DFT results

Within PBEsol, a neutral Se-on-Ni antisite defect (Se_Ni) (10-fold site) in a sheet of Ni5AlSe2 (32-atom cell) is found to have an electronic density of states near the Fermi level (within about 0.4 eV) of 0.554 states/eV per atom.